Computed values

## (Nd, Al) co-substituted perovskite BaTiO3 (4 Nd on Ba sites and 4 Al on Ti sites per 8 formula units), monoclinic Cc, single special quasirandom structure at zero stress, pseudocubic axes a ≤ b ≤ c
PBEsol on r2SCAN+rVV10 geometries results
remark: not checked against measurements
average oxygen Born charge along a: -2.80 e
bb component of the Born effective charge tensor averaged over O sites: -2.80 e
average c-axis Born charge of oxygen: -2.77 e

## rutile TiO2 with 1 Y for Ti and 1 Cl for O in 16 formula units, lowest arrangement found, stress-free, space group Cm, the ideal rutile cell's axes a ≤ b
PBEsol on r2SCAN+rVV10 geometries results
remark: not checked against measurements; the rutile cell can't hold a distortion that may lower it
average oxygen Born charge along a: -2.81 e
bb component of the Born effective charge tensor averaged over O sites: -2.81 e
average c-axis Born charge of oxygen: -3.52 e
average chlorine Born charge along a: -1.30 e
bb component of the Born effective charge tensor averaged over Cl sites: -1.30 e
average c-axis Born charge of chlorine: -1.58 e

## Ti-doped rock-salt MgO (1 Ti replacing Mg, 1 Mg vacancy, 16 formula units), most stable configuration found, fully relaxed, I4/mmm symmetry, pseudocubic a ≤ b ≤ c
PBEsol on r2SCAN+rVV10 geometries results
remark: not checked against measurements
average oxygen Born charge along a: -2.04 e
bb component of the Born effective charge tensor averaged over O sites: -2.04 e
average c-axis Born charge of oxygen: -2.02 e

## rutile TiO2 with 1 Sc for Ti and 1 interstitial Li in 16 formula units, lowest arrangement found, stress-free, space group P1, the ideal rutile cell's axes a ≤ b
PBEsol on r2SCAN+rVV10 geometries results
remark: not checked against measurements; the rutile cell can't hold a distortion that may lower it
average oxygen Born charge along a: -2.93 e
bb component of the Born effective charge tensor averaged over O sites: -2.99 e
average c-axis Born charge of oxygen: -3.62 e
average lithium Born charge along a: 1.09 e
bb component of the Born effective charge tensor averaged over Li sites: 1.08 e
average c-axis Born charge of lithium: 1.04 e